Computed values

TiN(100) contact to HfSiO₄(110)
functional: r²SCAN+rVV10 with HSE06 band edges
remark: this method failed a lab check: a barrier's change between two metals on one substrate
n-type Schottky barrier: 1.75 eV
p-type Schottky barrier: 5.54 eV

Ti(101̄0) contact to BeO(112̄0)
functional: r²SCAN+rVV10 with HSE06 band edges
remark: this method failed a lab check: a barrier's change between two metals on one substrate
n-type Schottky barrier: 4.32 eV
p-type Schottky barrier: 5.28 eV

monoclinic MoO₂(010) contact to K₂Te(111)
functional: r²SCAN+rVV10 with HSE06 band edges
remark: this method failed a lab check: a barrier's change between two metals on one substrate
n-type Schottky barrier: 1.80 eV
p-type Schottky barrier: 0.980 eV

Bi(0001)/Ga₂O₃(010) (β-gallia structure) interface
functional: r²SCAN+rVV10 with HSE06 band edges
n-type Schottky barrier: 1.25 eV

Th(111) contact to CaTa₄O₁₁(112̄0)
functional: r²SCAN+rVV10 with HSE06 band edges
remark: this method failed a lab check: a barrier's change between two metals on one substrate
n-type Schottky barrier: 0.543 eV
p-type Schottky barrier: 4.41 eV

Pt(100) contact to PbF₄(001)
functional: r²SCAN+rVV10 with HSE06 band edges
remark: this method failed a lab check: a barrier's change between two metals on one substrate
n-type Schottky barrier: 0.206 eV
p-type Schottky barrier: 3.55 eV

Cr(110)/HfO₂(001) (baddeleyite structure) interface
functional: r²SCAN+rVV10 with HSE06 band edges
n-type Schottky barrier: 1.55 eV

Ir(001) on HfO2(110) (polar orthorhombic hafnia structure)
functional: r²SCAN+rVV10 with HSE06 band edges
n-type Schottky barrier: 3.13 eV

RuAl(100) contact to Ag₂GeS₃(110)
functional: r²SCAN+rVV10 with HSE06 band edges
remark: this method failed a lab check: a barrier's change between two metals on one substrate
n-type Schottky barrier: 0.675 eV
p-type Schottky barrier: 0.945 eV

Hf₃Te₂(001) contact to rhombohedral Al₂O₃(112̄3)
functional: r²SCAN+rVV10 with HSE06 band edges
remark: this method failed a lab check: a barrier's change between two metals on one substrate
n-type Schottky barrier: 5.66 eV
p-type Schottky barrier: 2.53 eV

Ta(100) contact to AlGaN₂(010) [wurtzite (10-10)]
functional: r²SCAN+rVV10 with HSE06 band edges
remark: this method failed a lab check: a barrier's change between two metals on one substrate
n-type Schottky barrier: 1.43 eV
p-type Schottky barrier: 2.96 eV

HfB₂(112̄0) contact to Ba₂ZnBi₂(110)
functional: r²SCAN+rVV10 with HSE06 band edges
remark: this method failed a lab check: a barrier's change between two metals on one substrate
n-type Schottky barrier: 0.0403 eV
p-type Schottky barrier: -0.00839 eV

Zr₃AlN(010) contact to cubic ZnS(110)
functional: r²SCAN+rVV10 with HSE06 band edges
remark: this method failed a lab check: a barrier's change between two metals on one substrate
n-type Schottky barrier: 1.02 eV
p-type Schottky barrier: 2.38 eV

Sb on InGaAs2(110)
functional: r²SCAN with HSE06 band edges
remark: this method failed a lab check: a barrier's change between two contacts on one III–V crystal; this method failed a lab check: a barrier's change between two nitrides or other such compounds on Si or Ge
n-type Schottky barrier: 0.0714 eV
p-type Schottky barrier: 0.448 eV

Pm-3m TmIn3(100) on Fm-3m MgO(100)
functional: r²SCAN+rVV10 with HSE06 band edges
remark: this method failed a lab check: a barrier's change between two metals on one substrate; 4f levels left out
n-type Schottky barrier: 2.12 eV
p-type Schottky barrier: 4.58 eV

Re on GaAs(110)
functional: r²SCAN with HSE06 band edges
remark: this method failed a lab check: a barrier's change between two contacts on one III–V crystal; this method failed a lab check: a barrier's change between two nitrides or other such compounds on Si or Ge
n-type Schottky barrier: 0.387 eV
p-type Schottky barrier: 0.838 eV
observed: Re on GaAs: Schottky barrier for electrons 0.87 eV (film, 1e+16 carriers per cm³, MOCVD-grown GaAs, metal deposited in UHV, I-V)

Al(111) contact to BaNiO₃(101̄0)
functional: r²SCAN+rVV10 with HSE06 band edges
remark: this method failed a lab check: a barrier's change between two metals on one substrate
n-type Schottky barrier: 0.582 eV
p-type Schottky barrier: 2.61 eV

Rh(111)/LiTaO₃(101̄0) (lithium niobate structure) interface
functional: r²SCAN+rVV10 with HSE06 band edges
n-type Schottky barrier: 1.87 eV

PrH₂(111) contact to Ge(100), lattice match 4
functional: r²SCAN+rVV10 with HSE06 band edges
remark: this method failed a lab check: a barrier's change between two metals on one substrate; 4f levels left out
n-type Schottky barrier: 0.776 eV
p-type Schottky barrier: -0.105 eV

TaS₃(102̄) contact to SnO₂(110), lattice match 2
functional: r²SCAN+rVV10 with HSE06 band edges
remark: this method failed a lab check: a barrier's change between two metals on one substrate
n-type Schottky barrier: -0.0168 eV
p-type Schottky barrier: 2.87 eV

amorphous Si₀.₆Ge₀.₄O₂/GaN interface
functional: r²SCAN with hybrid band edges
remark: a learned potential made the glass; this method failed a lab check: barrier for electrons
ΔEc (Si₀.₆Ge₀.₄O₂ relative to GaN): 2.50 eV

film of TaC on BeTe(001)
functional: r²SCAN with HSE06 band edges
remark: this method failed a lab check: a barrier's change between two contacts on one III–V crystal; this method failed a lab check: a barrier's change between two nitrides or other such compounds on Si or Ge
n-type Schottky barrier: 1.61 eV
p-type Schottky barrier: 0.801 eV

cubic TaN(100) contact to HfSiO₄(110)
functional: r²SCAN+rVV10 with HSE06 band edges
remark: this method failed a lab check: a barrier's change between two metals on one substrate
n-type Schottky barrier: 1.50 eV
p-type Schottky barrier: 5.79 eV

NiSb(0001) contact to MgBr₂(0001)
functional: r²SCAN+rVV10 with HSE06 band edges
remark: this method failed a lab check: a barrier's change between two metals on one substrate
n-type Schottky barrier: 0.347 eV
p-type Schottky barrier: 5.11 eV